Calculated properties

amorphous InGaZnO4, O atom (of a hydroxyl; neighbours Ga at 1.89 Å (which has 4 O), In at 2.25 Å (6 O); H at 0.987 Å; 0.99 Å from the defect) at interstitial H (charge -1; as a hydroxyl; nearest metals Ga at 2.5 Å, Ga at 2.7 Å, In at 2.8 Å, Ga at 3.2 Å and Zn at 3.2 Å) by r2SCAN (remark: such values missed their lab check; a learned potential made the glass; it may ionize in a larger cell; metals trap two of the electrons, and in HSE06 such forms are almost never as stable as charge +1; includes a lasting rearrangement of the glass) -> ¹⁷O QCC (C_Q) 5.40 MHz, EFG tensor asymmetry 0.80